{"formula": "CH3CH(CH2)CH3 adsorbed on Al/Ir-terminated IrAl(110)", "xc": "rev-vdW-DF2", "closest C(ads)–Ir(surf) contact [Å]": 2.19, "longest C-C bond length in the adsorbate [Å]": 1.54}
{"formula": "CF2 on the (111) surface of iridium", "xc": "rev-vdW-DF2", "closest C(ads)–Ir(surf) contact [Å]": 2.07, "length of the F–C bond in the adsorbed state [Å]": 1.37}
{"formula": "CH2CHC adsorbate on IrSi(011) with Si termination, indexed with axes b < a < c", "xc": "rev-vdW-DF2", "closest C(ads)–Ir(surf) contact [Å]": 2.01, "closest C(ads)–Si(surf) contact [Å]": 1.91, "longest C-C bond length in the adsorbate [Å]": 1.51, "length of the C–H bond in the adsorbed state [Å]": 1.10}